{"formula": "MgCdSn2As4(211) slab", "sg": "I-4", "xc": "r²SCAN+rVV10", "surface formation energy [J m-2]": 0.80}
{"formula": "Ta6CN2(20-21) slab", "sg": "P-31m", "xc": "r2SCAN meta-GGA", "surface formation energy [J m-2]": 3.08}
{"formula": "Ca2GeSiN4", "sg": "I-4", "xc": "HSE06 hybrid DFT", "computed direct gap Eg^dir [eV]": 5.05}
{"formula": "NaGeN", "sg": "Pnma", "xc": "optB86b-vdW", "V/N [A^3/atom]": 15.5}
{"formula": "GaGeTe", "sg": "R-3m", "xc": "r²SCAN+D4", "net magnetic moment μ [μB per atom]": 0.00}
{"formula": "Ca4LaAsTe4", "sg": "I4/m", "xc": "r²SCAN+rVV10", "theoretical density [g/cm3]": 4.67, "formation energy with respect to competing phases [meV per atom]": 46, "cohesive energy [eV per atom]": 4.48}
{"formula": "Na2Ni2N", "sg": "P4/mmm", "xc": "r2SCAN meta-GGA", "elastic shear modulus [GPa]": 37, "Young's modulus [GPa]": 99}
{"formula": "LaYV2O6(12-1) slab", "sg": "P21/m", "case": "slab: large", "xc": "the study of adsorption in HSE06+D4 (starting from r²SCAN's structures)", "H* adsorption energy ΔE_ads (hybrid DFT, HSE06+D4) [eV]": -0.19}
{"formula": "Cs2Au3Si4O8", "sg": "P6/mmm", "xc": "r2SCAN meta-GGA", "V/N [A^3/atom]": 20.6}
{"formula": "Al12O17", "sg": "P63mc", "xc": "r2SCAN meta-GGA", "theoretical density [g/cm3]": 3.19, "cohesive energy [eV per atom]": 6.26}
{"formula": "NaRuO3", "sg": "Pnma", "xc": "r2SCAN meta-GGA", "maximum magnetic moment on an individual atom [μ_B]": 1.29, "saturation magnetization [T]": 0.00, "energy by which FM order is favored over the best competing order [meV per magnetic atom]": -151}
{"formula": "Ti2Os3Si", "sg": "Cmcm", "xc": "r2SCAN meta-GGA", "formation energy from the elements [eV per atom]": -0.74}